Calculated properties

Compound & Symmetry & Functional & Remark & Mean altermagnetic splitting in HSE06 [eV] \\
\hline
Ba3CrO6 & Cmc2_1 & a test of r²SCAN+U's magnetic order (no splitting calculated) & not an altermagnet & 0.000 \\
O7V3 & C2/c & a test of r²SCAN+U's magnetic order (no splitting calculated) & not an altermagnet & 0.000 \\
Eu2H6Os & Fm-3m & a test of r²SCAN's magnetic order (no splitting calculated) & not an altermagnet & 0.000 \\
Ni2O4Si spinel & - & a test of r²SCAN's magnetic order (no splitting calculated) & not an altermagnet & 0.000 \\
Gd2Mo3O12 & C2/c & a test of r²SCAN+U's magnetic order (no splitting calculated) & not an altermagnet & 0.000 \\
B2BaCuO5 & C2 & a test of r²SCAN+U's magnetic order (no splitting calculated) & not an altermagnet & 0.000 \\
CrO3Y & Pnma & HSE & - & 0.022 \\
Cu3O4Si & Cmme & a study of an altermagnet's splitting in HSE06 (with r²SCAN+U's k-mesh correction) & from a coarse k-mesh & 0.025 \\
Ba4Fe4O11 & Amm2 & HSE & - & 0.032 \\
MnO6Sm2Ti & P2_1/c & a test of r²SCAN+U's magnetic order (no splitting calculated) & not an altermagnet & 0.000 \\
Co3F4O2 & P2_1/c & HSE & - & 0.0271 \\
fresnoite-type Cs2O8V3 & - & a test of r²SCAN's magnetic order (no splitting calculated) & not an altermagnet & 0.000 \\